Calculated properties

At the PBEsol level, trigonal W$_{2}$MoGeC$_{4}$ (P3m1) (with the lattice vectors of W$_{2}$MoSiC$_{4}$) shows a lowest q = 0 optical phonon frequency ν$_{opt}$ (minus sign if imaginary) of 31.08 cm⁻¹. According to rVV10, rhombohedral Ti$_{3}$Te$_{5}$Se (R3) has a lowest q = 0 optical phonon frequency ν$_{opt}$ (minus sign if imaginary) of 84.99 cm⁻¹.